With PET-OMat-S (machine-learned potential), we obtain for Ir6Cu3AlIn2 (C2/m) a formation energy per atom of 0.0 eV atom⁻¹.

With PET-OMat-S (machine-learned potential), we obtain for WAu7 (I4/mmm) a formation energy per atom of 0.2 eV atom⁻¹.

With PET-OMAD-S (machine-learned potential), we obtain for Mg2Sc2Pt3 (R-3m) a shear modulus (VRH average) of 42.28 GPa, an E_Hill of 111.5 GPa, an elastic stiffness coefficient c11 of 171.3 GPa, an elastic stiffness coefficient c12 of 86.78 GPa, an elastic stiffness coefficient c13 of 65.42 GPa and an elastic stiffness coefficient c33 of 149.2 GPa.

Calculations on Li3VSSe3 (R3m) with SevenNet-0 (machine-learned potential) yield a shear modulus (VRH average) of 5.57 GPa, an E_Hill of 14.59 GPa, an elastic stiffness coefficient c11 of 19.22 GPa, an elastic stiffness coefficient c12 of 7.63 GPa, an elastic stiffness coefficient c13 of 10.61 GPa and an elastic stiffness coefficient c33 of 18.51 GPa.